Simulation summary

Sc2N (space group R-3m)
functional: r²SCAN with the coupling to phonons
linear specific heat coefficient γ_el (r2SCAN, incl. any SOC correction): 7.32 mJ/(mol K²)